Formula & Space group & Case & Method & Remark & Result \\
\hline
cubic boron arsenide & F-43m & $\mathrm{As_{B}}$–$\mathrm{As_{B}}$ center, in the q = 0 charge state & DFT-r2SCAN & such values missed their lab check; one k-point can split like atoms by about 0.3 eV & initial-state As 3d ΔBE referenced to the defect-free host (1 atom, distance to defect center 1.3 Å, algebraic minimum over 2 nonequivalent sites at that distance) 0.04 eV; initial-state chemical shift of the arsenic 3d binding energy, referenced to the perfect lattice, for the atom with the higher value of 2 distinct kinds lying 1.3 Å from the centre of the defect 0.16 eV; initial-state As 3d core-level shift ΔE$_B$ with respect to the perfect crystal for the atom at 2.1 Å from the defect centre -0.84 eV; initial-state As 3d core-level binding-energy shift relative to the perfect crystal, averaged over 4 atoms 2.9 Å from the defect center 0.21 eV; initial-state As 3d core-level shift ΔE$_B$ with respect to the perfect crystal for the atom at 3.5 Å from the defect centre 0.18 eV; initial-state As 3d core-level shift ΔE$_B$ with respect to the perfect crystal for the atom at 3.6 Å from the defect centre -0.14 eV \\
ZB gallium arsenide & - & $\mathrm{Se_{As}}$–$\mathrm{Be_{Ga}}$ center, in the q = 0 charge state & DFT-r2SCAN & such values missed their lab check; one k-point can split like atoms by about 0.3 eV & initial-state As 3d core-level binding-energy shift relative to the perfect crystal, averaged over 3 atoms 2.9 Å from the defect center -0.26 eV; initial-state As 3d core-level binding-energy shift relative to the perfect crystal, averaged over 2 atoms 5.1 Å from the defect center 0.10 eV \\